First-principles data

| Formula | Symmetry | System | Theory | Result |
|---|---|---|---|---|
| Ni3Sn | P63/mmc | (0001) surface, 4.3 Å film | PBE | workfunction 4.7 eV |
| AuCu3-type lanthanum tristannide | - | - | rSCAN | density of states within about 0.4 eV of the Fermi energy 0.531 states/eV per atom |